[hybrid DFT (HSE06)] KCuSc2S4 (R3m, #160): magnetization M = 0.00 μB/atom
[DFT (r2SCAN)] Ba2SiS4 (Pnma, #62), (001) facet: valence band maximum below the vacuum level = 4.72 eV
[DFT (r2SCAN)] beta-NbPd3: enthalpy of formation = -0.44 eV/atom
[DFT (r2SCAN)] Mg7PtV16O48 (P-1, #2), (001) facet: E_surf = 0.73 J m-2